First-principles data

hybrid DFT (HSE06) predicts that interstitial H near the interface of Si0.5Ge0.5 strained to Si(001) (0.0 Å into the Si from interface 1, bonded to 1 Ge + 1 Si at charge +1, bonded to 1 Si at charge -1) (remark: one site in one model; this method missed its lab check) has a (+1/-1) charge transition level above the VBM of Si0.5Ge0.5 of 0.22 eV, a conduction band minimum of Si0.5Ge0.5 minus the (+1/-1) charge transition level of 0.52 eV, a trap energy E_T − E_V for the +1/-1 transition, referenced to the Si valence band of 0.73 eV and a (+1/-1) charge transition level below the CBM of Si of 0.40 eV. hybrid DFT (HSE06) predicts that H_i near the SiO2/Si0.5Ge0.5(001) interface, Si0.5Ge0.5 strained to Si (2.1 Å deep in Si0.5Ge0.5 from interface 1, bonded to 2 Si in the +1 charge state and to 1 Si in the -1 state) (remark: one site in one model; a metastable level; includes a wider rearrangement of the stack; its depth differs with its charge; this method missed its lab check) has a (0/-1) charge transition level above the VBM of Si0.5Ge0.5 of 0.05 eV, a conduction band minimum of Si0.5Ge0.5 minus the (0/-1) charge transition level of 0.68 eV, a trap energy E_T − E_V for the 0/-1 transition, with respect to the a-SiO2 valence band of 4.04 eV and an E_CBM(a-SiO2) − ε(0/-1) of 3.43 eV. hybrid DFT (HSE06) predicts that V_O near the interface of HfO2/SiO2 on Si0.5Ge0.5(001) pseudomorphically strained to Si (0.1 Å into the amorphous SiO2 from interface 1, the upper (001) face of Si0.5Ge0.5 against SiO2, at a site bonded to 2 Si) (remark: one site in one model; one charge is only metastable; not converged with the cell's size; this method missed its lab check) has a (0/-2) charge transition level above the VBM of Si0.5Ge0.5 of 1.84 eV, a conduction band minimum of Si0.5Ge0.5 minus the (0/-2) charge transition level of -1.11 eV, a trap energy E_T − E_V for the 0/-2 transition, with respect to the a-SiO2 valence band of 6.33 eV, an E_CBM(a-SiO2) − ε(0/-2) of 1.15 eV, a trap energy E_T − E_V for the 0/-2 transition, with respect to the a-HfO2 valence band of 5.55 eV and an E_CBM(a-HfO2) − ε(0/-2) of 0.00 eV.